DFT results

compound	system	method	remark	distance between cation planes 7 and 8, counting from the side with the higher vacuum potential [angstrom]
a free-standing (110) film of 8 cation layers cut from monoclinic (P21/c) Hf0.5Zr0.5O2	Hf and Zr in alternate planes, with 3 × (O added as a peroxide) on each face per 38 Å² cell	r²SCAN+rVV10	not checked against measurements	1.380